Computed values

Calculations on an O atom (of a hydroxyl; neighbours Ga at 1.87 Å (which has 5 O), Zn at 2.05 Å (4 O); H at 1.022 Å; 1.02 Å from the defect) at interstitial H (charge +1; as a hydroxyl; nearest metals Ga at 2.4 Å, Ga at 2.5 Å, Zn at 2.6 Å, Zn at 2.7 Å and Ga at 2.9 Å) in amorphous In-Ga-Zn oxide (In:Ga:Zn = 1:3:6) (1 eV broadening, energy scale calibrated to ZnO's measured peak) with LAK with a full core hole on r2SCAN geometries (remark: such values missed their lab check; a learned potential made the glass) yield an O K-edge XANES onset energy at σ = 0.25 Mb of 533.27 eV, a center of gravity of the O K-edge absorption from 528 to 548 eV of 539.92 eV, an O K-edge XAS peak position (1st of 3 peaks) of 534.7 eV, an O K-edge absorption peak energy (2nd of 3 peaks) of 537.3 eV and an oxygen K-edge NEXAFS peak position (3rd peak out of 3) of 540.5 eV. Calculations on an O atom (neighbours Ga at 1.89 Å (which has 4 O), Zn at 2.06 Å (6 O), Ga at 2.12 Å (5 O), In at 2.14 Å (5 O)) in amorphous In-Ga-Zn oxide (In:Ga:Zn = 3:1:2) (defect-free, quenched sample 6, 1 eV broadening, energy scale calibrated to ZnO's measured peak) with LAK with a full core hole on r2SCAN geometries (remark: such values missed their lab check; a learned potential made the glass) yield an O K-edge XANES onset energy at σ = 0.25 Mb of 532.25 eV, a center of gravity of the O K-edge absorption from 528 to 548 eV of 538.77 eV, an O K-edge XAS peak position (1st of 3 peaks) of 535.3 eV, an O K-edge absorption peak energy (2nd of 3 peaks) of 537.8 eV and an oxygen K-edge NEXAFS peak position (3rd peak out of 3) of 546.1 eV. With r2SCAN with half a core hole, we obtain for an O atom (neighbours Ga at 1.81 Å (which has 4 O), Zn at 1.91 Å (4 O), Zn at 1.91 Å (4 O)) in amorphous Ga-Zn mixed oxide with a molar Ga-to-Zn ratio of 1:1 (undefected host, quenched structure no. 6, broadening width 1 eV, energies corrected to reproduce the experimental peak in ZnO) (remark: such values missed their lab check; a learned potential made the glass) an O K-edge XANES onset energy at σ = 0.25 Mb of 532.23 eV, a center of gravity of the O K-edge absorption from 528 to 548 eV of 539.17 eV, an O K-edge XAS peak position (1st of 4 peaks) of 534.8 eV, an O K-edge absorption peak energy (2nd of 4 peaks) of 536.8 eV, an oxygen K-edge NEXAFS peak position (3rd peak out of 4) of 538.7 eV and an O K-edge XAS peak position (4th of 4 peaks) of 544.5 eV. With r2SCAN with a full core hole, we obtain for an O atom (neighbours Ga at 1.84 Å (which has 4 O), Ga at 1.88 Å (5 O), Ga at 2.07 Å (5 O)) in amorphous In-Ga oxide (In:Ga = 1:5) (defect-free, quenched sample 1, 1 eV broadening, energy scale calibrated to ZnO's measured peak) (remark: such values missed their lab check; a learned potential made the glass) an O K-edge XANES onset energy at σ = 0.25 Mb of 532.66 eV, a center of gravity of the O K-edge absorption from 528 to 548 eV of 538.93 eV, an O K-edge XAS peak position (1st of 4 peaks) of 534.3 eV, an O K-edge absorption peak energy (2nd of 4 peaks) of 536.2 eV, an oxygen K-edge NEXAFS peak position (3rd peak out of 4) of 539.8 eV and an O K-edge XAS peak position (4th of 4 peaks) of 544.9 eV. With r2SCAN with a full core hole, we obtain for a random O atom in amorphous In-Ga-Zn oxide (In:Ga:Zn = 3:2:1) (defect-free) (remark: such values missed their lab check; a learned potential made the glass) an onset energy E$_{onset}$ of the O K absorption edge at 0.25 Mb (average of 64 site values, 1 eV broadening, calibrated against the measured ZnO peak) of 531.95 eV, an O K-edge XANES onset energy (minimum across 64 sites, 0.25 Mb cross-section criterion, 1 eV broadening, energy scale aligned with the measured ZnO peak) of 530.86 eV, a photon energy at which the O K-edge absorption cross-section rises to 0.25 Mb (highest of 64 sites, 1 eV broadening, calibrated on the experimental ZnO peak) of 532.92 eV, a 1σ scatter of the O K-edge XAS onset over 64 sites of 0.45 eV, an O K-edge absorption onset averaged over the 16 sites bonded to 2 In and 1 Ga (0.25 Mb threshold, 1 eV broadening, calibrated to the measured ZnO peak) of 531.84 eV and an O K-edge absorption onset averaged over the 6 sites bonded to 2 In and 2 Ga (0.25 Mb threshold, 1 eV broadening, calibrated to the measured ZnO peak) of 532.31 eV. With r2SCAN with a full core hole, we obtain for an O atom (neighbours Ga at 1.86 Å (which has 4 O), Zn at 2.06 Å (5 O), In at 2.22 Å (6 O)) in a-InGaZnO$_4$ obtained at a quenching rate of 270 K ps⁻¹ (undefected host, quenched structure no. 7, broadening width 1 eV, energies corrected to reproduce the experimental peak in ZnO) (remark: such values missed their lab check; a learned potential made the glass) an O K-edge XANES onset energy at σ = 0.25 Mb of 531.76 eV, a center of gravity of the O K-edge absorption from 528 to 548 eV of 538.15 eV, an O K-edge XAS peak position (1st of 3 peaks) of 534.3 eV, an O K-edge absorption peak energy (2nd of 3 peaks) of 537.9 eV and an oxygen K-edge NEXAFS peak position (3rd peak out of 3) of 544.3 eV. With r2SCAN with half a core hole, we obtain for an O atom (neighbours Ga at 1.90 Å (which has 4 O), Ga at 1.91 Å (4 O), Ga at 1.93 Å (4 O); 2.78 Å from the defect) at an O vacancy (charge 0; the missing O was bonded to 2 Ga and 1 Zn; nearest metals Ga at 1.7 Å, Zn at 1.7 Å, Ga at 2.4 Å, Ga at 3.2 Å and Ga at 3.5 Å) in amorphous Ga-Zn mixed oxide with a molar Ga-to-Zn ratio of 2:1 (1 eV smearing, energy calibration from the experimental ZnO peak position) (remark: such values missed their lab check; a learned potential made the glass) an O K-edge XANES onset energy at σ = 0.25 Mb of 532.82 eV, a center of gravity of the O K-edge absorption from 528 to 548 eV of 538.85 eV, an O K-edge XAS peak position (1st of 2 peaks) of 535.1 eV and an O K-edge absorption peak energy (2nd of 2 peaks) of 537.2 eV. Calculations on an O atom (neighbours Ga at 1.85 Å (which has 4 O), Ga at 1.87 Å (4 O), Ga at 1.91 Å (4 O)) in amorphous Ga-Zn mixed oxide with a molar Ga-to-Zn ratio of 5:1 (undefected host, quenched structure no. 4, broadening width 1 eV, energies corrected to reproduce the experimental peak in ZnO) with r2SCAN with half a core hole (remark: such values missed their lab check; a learned potential made the glass) yield an O K-edge XANES onset energy at σ = 0.25 Mb of 533.31 eV, a center of gravity of the O K-edge absorption from 528 to 548 eV of 539.47 eV, an O K-edge XAS peak position (1st of 4 peaks) of 536.1 eV, an O K-edge absorption peak energy (2nd of 4 peaks) of 538.3 eV, an oxygen K-edge NEXAFS peak position (3rd peak out of 4) of 539.9 eV and an O K-edge XAS peak position (4th of 4 peaks) of 547.1 eV. Calculations on an O atom (neighbours Ga at 1.81 Å (which has 4 O), Zn at 1.90 Å (4 O), Zn at 1.92 Å (4 O)) in amorphous Ga-Zn oxide (Ga:Zn = 1:5) (defect-free, quenched sample 6, 1 eV broadening, energy scale calibrated to ZnO's measured peak) with r2SCAN with a full core hole (remark: such values missed their lab check; a learned potential made the glass) yield an O K-edge XANES onset energy at σ = 0.25 Mb of 532.50 eV, a center of gravity of the O K-edge absorption from 528 to 548 eV of 538.77 eV, an O K-edge XAS peak position (1st of 3 peaks) of 535.9 eV, an O K-edge absorption peak energy (2nd of 3 peaks) of 537.5 eV and an oxygen K-edge NEXAFS peak position (3rd peak out of 3) of 545.3 eV. Calculations on an O atom (neighbours Zn at 1.99 Å (which has 4 O), In at 2.16 Å (6 O), Ga at 2.18 Å (5 O), In at 2.23 Å (6 O)) in amorphous In-Ga-Zn oxide (In:Ga:Zn = 1:2:1) (defect-free, quenched sample 5, 1 eV broadening, energy scale calibrated to ZnO's measured peak) with r2SCAN with a full core hole (remark: such values missed their lab check; a learned potential made the glass) yield an O K-edge XANES onset energy at σ = 0.25 Mb of 531.70 eV, a center of gravity of the O K-edge absorption from 528 to 548 eV of 538.12 eV, an O K-edge XAS peak position (1st of 2 peaks) of 533.9 eV and an O K-edge absorption peak energy (2nd of 2 peaks) of 538.3 eV. With r2SCAN with a full core hole, we obtain for an O atom (neighbours Ga at 2.00 Å (which has 5 O), In at 2.08 Å (6 O), Ga at 2.14 Å (6 O), In at 2.19 Å (6 O)) in amorphous In-Ga oxide (In:Ga = 2:1) (defect-free, quenched sample 2, 1 eV broadening, energy scale calibrated to ZnO's measured peak) (remark: such values missed their lab check; a learned potential made the glass) an O K-edge XANES onset energy at σ = 0.25 Mb of 532.07 eV, a center of gravity of the O K-edge absorption from 528 to 548 eV of 538.30 eV, an O K-edge XAS peak position (1st of 2 peaks) of 535.0 eV and an O K-edge absorption peak energy (2nd of 2 peaks) of 540.2 eV. With LAK with a full core hole on r2SCAN geometries, we obtain for an O atom (of a hydroxyl; neighbours In at 2.08 Å (which has 5 O), In at 2.10 Å (5 O); H at 0.997 Å; 1.0 Å from the defect) at interstitial H (charge +1; as a hydroxyl; nearest metals Zn at 2.5 Å, In at 2.6 Å, In at 2.7 Å, In at 3.1 Å and Zn at 3.1 Å) in amorphous In-Zn mixed oxide with a molar In-to-Zn ratio of 2:1 (1 eV smearing, energy calibration from the experimental ZnO peak position) (remark: such values missed their lab check; a learned potential made the glass; includes a lasting rearrangement of the glass) an O K-edge XANES onset energy at σ = 0.25 Mb of 532.43 eV, a center of gravity of the O K-edge absorption from 528 to 548 eV of 539.60 eV, an O K-edge XAS peak position (1st of 2 peaks) of 533.7 eV and an O K-edge absorption peak energy (2nd of 2 peaks) of 540.3 eV.